Task: estimate the r2SCAN result for CaLa$_2$GeO in P4/mmm, no. 123.
Answer: heat of formation -1.57 eV atom⁻¹

Task: estimate the r2SCAN result for InAlBSb$_3$ in Pmn2$_1$, no. 31.
Answer: lowest zone-center optical phonon frequency (negative if imaginary) 36.52 1/cm

Task: estimate the HSE06 result for BaZnIn$_3$ in I4mm, no. 107 (remark: without LO-TO splitting).
Answer: highest phonon wavenumber at q = 0 (without LO–TO splitting) 169 1/cm

Task: estimate the rev-vdW-DF2 result for NbTaCN in P31m, no. 157.
Answer: average DOS within approximately ±0.4 eV of the Fermi level 0.391 states/eV per atom

Q: What does PBEsol give for ZrAl$_2$Ge in I4/mmm, no. 139?
A: The elastic constant C$_{13}$ is 46.68 GPa, the elastic constant C$_{33}$ is 205.4 GPa, the elastic constant C$_{44}$ is 62.73 GPa, the Drude ħω_p (rms average over x, y and z) is 4.566 eV, the ω$_p$ (basal plane) is 4.199 eV and the c-axis unscreened plasma energy is 5.221 eV.

Q: What does PET-OMat-S (machine-learned potential) give for InGa$_2$Al$_2$Sb$_5$ in R3m, no. 160?
A: The Hill shear modulus is 24.65 GPa, the Hill-averaged Young's modulus is 61.99 GPa, the elastic constant C$_{11}$ is 78.44 GPa, the elastic constant C$_{12}$ is 25.94 GPa, the elastic constant C$_{13}$ is 21.40 GPa and the elastic constant C$_{33}$ is 88.51 GPa.

Task: estimate the WC result for NbCo$_4$Al in F-43m, no. 216 (uniaxial strain ε = -1.5% along [001]).
Answer: average DOS within approximately ±0.2 eV of the Fermi level 1.236 states/eV per atom

Q: What does AK13 give for RbNaZnO$_2$ in C2/m, no. 12 (remark: doubtful)?
A: The directionally averaged hole effective mass (harmonic mean) is 1.779 m_0.